First-principles data

According to r2SCAN, Ti<sub>6</sub>PtGa<sub>5</sub> [Immm, no. 71] has a states at the Fermi level of 0.61 per eV per atom.

According to r2SCAN+rVV10, PaHBr<sub>2</sub> [R3m, no. 160] has a states at the Fermi level of 0.046 per eV per atom.

According to r2SCAN, Zr<sub>5</sub>PtZn<sub>4</sub> [P4/mmm, no. 123] has a states at the Fermi level of 0.59 per eV per atom.

At the r2SCAN level, Sc<sub>10</sub>In<sub>3</sub>Bi<sub>3</sub> [P-62m, no. 189] shows a states at the Fermi level of 0.48 per eV per atom.